Simulation summary

cobalt-containing Σ = 3 (112)[1-10] symmetrical tilt boundary in face-centred cubic Ir, on Ir sites, solute coverage 5.52 atoms/nm² by LDA -> magnetic moment of the Co solute 1.27 Bohr magnetons